Relaxed structures from a DFT study of the reaction GaCl3(g) + NH2* → NH(GaCl2)* + HCl(g) (exchange with a surface group; the two bonds swap partners) at a surface In atom on otherwise clean InN(10-10)

They can include metastable forms and reference structures, such as a clean host or a free molecule. Learned potentials proposed many of the starting structures, and made any amorphous part.

A slab (Cl3GaH19In48N49), relaxed in r2SCAN+rVV10 with the first 48 atoms held:
120
Lattice="14.1508 0 0 0 11.4112 0 0 0 27.5" pbc="T T F"
H 0 5.147 6
H 3.538 5.147 6
H 7.075 5.147 6
H 10.613 5.147 6
H 0 10.852 6
H 3.538 10.852 6
H 7.075 10.852 6
H 10.613 10.852 6
H 0 2.487 6.701
H 3.538 2.487 6.701
H 7.075 2.487 6.701
H 10.613 2.487 6.701
H 0 8.193 6.701
H 3.538 8.193 6.701
H 7.075 8.193 6.701
H 10.613 8.193 6.701
In 0 0 7.658
In 3.538 0 7.658
In 7.075 0 7.658
In 10.613 0 7.658
N 0 2.165 7.658
N 3.538 2.165 7.658
N 7.075 2.165 7.658
N 10.613 2.165 7.658
In 0 5.706 7.658
In 3.538 5.706 7.658
In 7.075 5.706 7.658
In 10.613 5.706 7.658
N 0 7.87 7.658
N 3.538 7.87 7.658
N 7.075 7.87 7.658
N 10.613 7.87 7.658
In 1.769 2.853 8.68
In 5.307 2.853 8.68
In 8.844 2.853 8.68
In 12.382 2.853 8.68
N 1.769 5.018 8.68
N 5.307 5.018 8.68
N 8.844 5.018 8.68
N 12.382 5.018 8.68
In 1.769 8.558 8.68
In 5.307 8.558 8.68
In 8.844 8.558 8.68
In 12.382 8.558 8.68
N 1.769 10.723 8.68
N 5.307 10.723 8.68
N 8.844 10.723 8.68
N 12.382 10.723 8.68
N 1.757 2.132 10.678
N 5.312 2.128 10.689
N 8.831 2.149 10.73
N 12.406 2.142 10.726
In 8.848 5.647 10.739
In 12.383 5.646 10.743
In 1.754 5.654 10.726
In 5.318 5.672 10.716
N 1.762 7.83 10.698
N 5.31 7.847 10.71
N 8.84 7.833 10.71
N 12.377 7.832 10.699
In 1.763 11.377 10.716
In 5.307 11.366 10.729
In 8.852 11.376 10.736
In 12.387 11.373 10.738
In 10.625 2.843 11.72
In 3.527 2.856 11.665
N 3.553 5.017 11.729
In 3.523 8.527 11.701
In 10.617 8.547 11.706
In 14.147 8.54 11.697
In 7.078 8.569 11.701
N 3.522 10.67 11.726
In 0.044 2.842 11.765
In 7.039 2.828 11.754
N 0.002 4.994 11.764
N 7.063 4.989 11.767
N 10.61 4.999 11.778
N 0.017 10.702 11.773
N 7.077 10.723 11.769
N 10.618 10.704 11.767
N 3.501 2.127 13.633
N 14.13 7.786 13.741
In 3.555 0.005 13.758
In 14.133 0.006 13.838
N 10.626 2.12 13.813
In 3.473 5.639 13.799
In 7.117 5.663 13.828
N 3.537 7.813 13.803
N 7.055 7.822 13.795
N 10.616 7.811 13.796
N 0.113 2.149 13.851
N 7.004 2.162 13.874
In 0.017 5.608 13.89
In 10.629 5.647 13.903
In 7.089 11.406 13.882
In 10.626 11.371 13.887
In 8.845 8.703 14.546
In 5.294 8.756 14.532
In 8.838 2.987 14.573
In 12.441 2.952 14.598
In 12.4 8.686 14.564
N 5.303 4.954 14.739
In 1.728 8.51 14.651
In 5.16 2.789 14.813
N 1.785 5.021 14.842
N 8.837 5.018 14.836
N 12.389 4.983 14.826
N 1.801 10.658 14.778
N 8.847 10.725 14.814
N 12.407 10.713 14.804
N 5.286 10.775 14.773
In 1.915 2.932 14.899
H 5.278 5.281 15.706
N 3.66 2.669 16.414
Ga 1.698 10.896 16.633
H 3.678 1.804 16.956
Cl 0.463 1.246 17.15
H 3.662 3.424 17.097
Cl 0.832 8.771 17.114
Cl 3.467 10.93 17.877

A slab (Cl3GaH19In48N49), relaxed in r2SCAN+rVV10 with the first 48 atoms held:
120
Lattice="14.1508 0 0 0 11.4112 0 0 0 27.5" pbc="T T F"
H 0 5.147 6
H 3.538 5.147 6
H 7.075 5.147 6
H 10.613 5.147 6
H 0 10.852 6
H 3.538 10.852 6
H 7.075 10.852 6
H 10.613 10.852 6
H 0 2.487 6.701
H 3.538 2.487 6.701
H 7.075 2.487 6.701
H 10.613 2.487 6.701
H 0 8.193 6.701
H 3.538 8.193 6.701
H 7.075 8.193 6.701
H 10.613 8.193 6.701
In 0 0 7.658
In 3.538 0 7.658
In 7.075 0 7.658
In 10.613 0 7.658
N 0 2.165 7.658
N 3.538 2.165 7.658
N 7.075 2.165 7.658
N 10.613 2.165 7.658
In 0 5.706 7.658
In 3.538 5.706 7.658
In 7.075 5.706 7.658
In 10.613 5.706 7.658
N 0 7.87 7.658
N 3.538 7.87 7.658
N 7.075 7.87 7.658
N 10.613 7.87 7.658
In 1.769 2.853 8.68
In 5.307 2.853 8.68
In 8.844 2.853 8.68
In 12.382 2.853 8.68
N 1.769 5.018 8.68
N 5.307 5.018 8.68
N 8.844 5.018 8.68
N 12.382 5.018 8.68
In 1.769 8.558 8.68
In 5.307 8.558 8.68
In 8.844 8.558 8.68
In 12.382 8.558 8.68
N 1.769 10.723 8.68
N 5.307 10.723 8.68
N 8.844 10.723 8.68
N 12.382 10.723 8.68
N 1.746 2.125 10.678
N 5.321 2.122 10.684
N 8.825 2.149 10.727
N 12.402 2.146 10.735
In 1.755 5.652 10.726
In 5.329 5.668 10.711
In 8.85 5.659 10.742
In 12.381 5.651 10.742
N 1.759 7.829 10.695
N 5.34 7.841 10.691
N 8.855 7.843 10.726
N 12.382 7.835 10.703
In 1.76 11.372 10.716
In 5.299 11.363 10.737
In 8.838 11.372 10.737
In 12.377 11.373 10.738
In 3.548 8.538 11.645
In 3.53 2.826 11.65
In 10.614 2.863 11.712
N 3.561 4.982 11.694
In 10.637 8.545 11.744
In 14.144 8.541 11.711
In 7.085 8.567 11.72
In 0.041 2.841 11.771
In 7.038 2.832 11.756
N 0.001 4.989 11.762
N 7.067 4.995 11.778
N 10.609 5.02 11.792
N 0.012 10.704 11.764
N 3.51 10.68 11.754
N 7.065 10.721 11.781
N 10.605 10.702 11.752
N 3.49 2.092 13.621
In 3.522 5.633 13.744
N 3.632 7.79 13.679
N 10.594 2.136 13.794
In 7.117 5.679 13.841
N 7.058 7.839 13.826
N 14.126 7.794 13.759
In 3.496 11.377 13.817
In 14.124 11.406 13.825
N 0.123 2.148 13.893
N 6.996 2.16 13.876
In 14.142 5.618 13.882
In 10.639 5.678 13.924
N 10.676 7.849 13.858
In 7.057 11.402 13.895
In 10.589 11.389 13.857
In 12.413 2.938 14.574
In 8.822 3.011 14.568
In 1.823 8.372 14.557
In 8.866 8.709 14.561
In 5.286 8.765 14.579
N 5.309 4.926 14.74
In 12.457 8.749 14.696
In 5.146 2.763 14.803
In 1.932 2.998 14.827
N 8.84 5.04 14.847
N 12.388 4.964 14.832
N 1.805 5.086 14.791
N 1.714 10.544 14.818
N 8.825 10.735 14.814
N 5.253 10.794 14.825
N 12.37 10.802 14.776
H 5.252 5.263 15.702
N 3.597 2.668 16.39
Ga 1.497 10.346 16.663
H 3.536 1.786 16.895
Cl 3.043 8.605 16.979
H 3.607 3.394 17.102
Cl 13.89 8.952 17.121
Cl 1.602 0.487 18.128

A slab (Cl2GaH18In48N49), relaxed in r2SCAN+rVV10 with the first 48 atoms held:
118
Lattice="14.1508 0 0 0 11.4112 0 0 0 27.5" pbc="T T F"
H 0 5.147 6
H 3.538 5.147 6
H 7.075 5.147 6
H 10.613 5.147 6
H 0 10.852 6
H 3.538 10.852 6
H 7.075 10.852 6
H 10.613 10.852 6
H 0 2.487 6.701
H 3.538 2.487 6.701
H 7.075 2.487 6.701
H 10.613 2.487 6.701
H 0 8.193 6.701
H 3.538 8.193 6.701
H 7.075 8.193 6.701
H 10.613 8.193 6.701
In 0 0 7.658
In 3.538 0 7.658
In 7.075 0 7.658
In 10.613 0 7.658
N 0 2.165 7.658
N 3.538 2.165 7.658
N 7.075 2.165 7.658
N 10.613 2.165 7.658
In 0 5.706 7.658
In 3.538 5.706 7.658
In 7.075 5.706 7.658
In 10.613 5.706 7.658
N 0 7.87 7.658
N 3.538 7.87 7.658
N 7.075 7.87 7.658
N 10.613 7.87 7.658
In 1.769 2.853 8.68
In 5.307 2.853 8.68
In 8.844 2.853 8.68
In 12.382 2.853 8.68
N 1.769 5.018 8.68
N 5.307 5.018 8.68
N 8.844 5.018 8.68
N 12.382 5.018 8.68
In 1.769 8.558 8.68
In 5.307 8.558 8.68
In 8.844 8.558 8.68
In 12.382 8.558 8.68
N 1.769 10.723 8.68
N 5.307 10.723 8.68
N 8.844 10.723 8.68
N 12.382 10.723 8.68
N 1.771 2.134 10.7
N 5.302 2.132 10.697
N 8.835 2.14 10.708
N 12.383 2.134 10.706
In 12.387 5.649 10.743
In 1.766 5.65 10.734
In 5.308 5.667 10.72
In 8.849 5.652 10.734
N 1.77 7.83 10.703
N 5.31 7.843 10.704
N 8.843 7.833 10.705
N 12.382 7.831 10.703
In 1.765 11.368 10.735
In 5.305 11.367 10.733
In 8.846 11.37 10.735
In 12.384 11.364 10.737
In 0.009 2.841 11.711
In 3.541 2.837 11.72
In 7.054 2.835 11.717
In 10.611 2.841 11.702
In 0 8.546 11.7
In 3.536 8.555 11.691
In 7.079 8.563 11.693
In 10.615 8.551 11.697
N 0.006 4.997 11.777
N 3.555 4.998 11.75
N 7.064 4.996 11.76
N 10.611 4.997 11.773
N -0.001 10.699 11.766
N 3.537 10.704 11.758
N 7.075 10.713 11.767
N 10.612 10.706 11.766
N 7.066 2.145 13.785
N 10.61 2.116 13.79
N 14.145 2.11 13.782
N 3.538 2.153 13.762
In 3.487 5.65 13.818
In 7.122 5.672 13.821
N 0.007 7.804 13.782
N 3.554 7.808 13.778
N 7.064 7.824 13.785
N 10.611 7.816 13.781
In 0.027 5.645 13.904
In 10.623 5.661 13.89
In 3.522 11.41 13.858
In 7.087 11.397 13.877
In 10.617 11.37 13.884
In 14.147 11.368 13.885
In 1.777 8.699 14.537
In 8.845 8.708 14.544
In 12.389 8.691 14.547
In 5.3 8.756 14.518
In 1.758 2.933 14.643
In 8.84 2.994 14.56
In 12.385 2.991 14.558
In 5.311 2.799 14.809
N 1.798 4.99 14.842
N 5.313 4.965 14.754
N 8.84 5.023 14.832
N 12.39 5.014 14.827
N 1.775 10.716 14.805
N 8.843 10.726 14.82
N 12.381 10.711 14.823
N 5.298 10.77 14.816
H 5.316 5.285 15.725
H 4.839 1.25 16.795
N 5.056 2.25 16.851
Cl 1.616 2.24 17.294
Ga 3.641 3.128 17.515
Cl 3.628 5.037 18.419
